Compound & Space group & Case & Functional & Result \\
\hline
Zn5Ir6Al & Immm & -2% [100] uniaxial strain & r²SCAN & longest Ir bond length in the first coordination shell 2.625 Å; average lateral strain 0.653 % \\
Ir8Ni3 & C2/m & at 2.5 GPa & r²SCAN & longest Ir bond length in the first coordination shell 2.718 Å; (V − V0)/V0 -0.728 % \\
IrPtRh4Ni2Al8 & Imm2 & -3% uniaxial strain along [001] & r²SCAN & longest Ir bond length in the first coordination shell 3.092 Å; average lateral strain 1.669 % \\
iridium diboride (IrB2) & Pmmn & at 5 GPa & r²SCAN & longest Ir bond length in the first coordination shell 2.246 Å; (V − V0)/V0 -1.687 % \\